* amorphous SiO2 with 4.1 F per nm², C atom (bonded to H, C and N; one of 2 alike) of intact adsorbed imidazole, coverage 0.69 per nm²: HSE06 ΔSCF on r²SCAN+rVV10 geometries (remark: its lab check passed, but had no case like this; one small patch, and a learned potential made the glass; the surface is metastable, as it has a lower form) C 1s core-electron binding energy (CEBE) from the adsorbate-free substrate's vacuum level on a scale anchored to one measured line 292.24 eV